Calculated properties

NiPt₅Cu₄ [P4/mmm]
functional: HSE06
formation energy: -0.2 eV/atom

Sr₂CaCoS₆ [P2₁/c]
functional: r²SCAN
formation energy: -1.4 eV/atom

K₂CdGeSe₃S [P2]
functional: PET-OMat-S (machine-learned potential)
formation energy: -0.8 eV/atom

VTaS₄ [P2/c]
functional: HSE06
formation energy: -0.9 eV/atom

Rb₂NbVS₄ [P6̄m2]
functional: PBEsol
formation energy: -1.1 eV/atom

HfMnIrRh [F4̄3m]
functional: LDA
remark: doubtful: it includes the strain energy of another functional's geometry
formation energy: -0.5 eV/atom

C₁₀H₆Br₂AgI₄N₂ [P1̄]
functional: optB88-vdW
remark: doubtful: it includes the strain energy of another functional's geometry
formation energy: 0.0 eV/atom

Mn3FeNi4 [I4/mmm]
functional: r²SCAN
remark: doubtful: it includes the strain energy of another functional's geometry
formation energy: -0.2 eV/atom

Zr4TiS5 [C2/m]
functional: SevenNet-0 (machine-learned potential)
formation energy: -1.4 eV/atom

ordered In₀.₇₅Ga₀.₂₅Se₀.₇₅S₀.₂₅ [Cm]
functional: rev-vdW-DF2
formation energy: -0.5 eV/atom

ordered Al₀.₅Ga₀.₅Ni₃ [P4/mmm]
functional: r²SCAN
formation energy: -0.4 eV/atom

HfRhCuZn [I4̄m2]
functional: r²SCAN
formation energy: -0.5 eV/atom